{"formula": "monoclinic zirconia", "case": "La_Zr, charge +2, spin 3/2, about C1 symmetry, nucleus: Zr with 7 O at 2.01 to 2.35 Å, 6.66 Å from the atom with the most spin", "xc": "r²SCAN on HSE06 geometries", "remark": "a lower, rearranged state exists", "e²qQ/h (⁹¹Zr) [MHz]": -42.9, "∫(ρ↑ − ρ↓) dV over the atom's Voronoi cell [electrons]": -0.013}
{"formula": "HfZrO4", "sg": "Pc", "case": "La on Hf's site, polar orthorhombic phase, Hf and Zr in alternate (001) planes, charge +2, spin 3/2, about C1 symmetry, nucleus: Zr with 7 O at 2.03 to 2.28 Å, 7.65 Å from the atom with the most spin", "xc": "PBEsol on HSE06 geometries", "remark": "a lower, rearranged state exists; the defect's images may have set the spin's place", "e²qQ/h (⁹¹Zr) [MHz]": 22.5, "∫(ρ↑ − ρ↓) dV over the atom's Voronoi cell [electrons]": 0.008}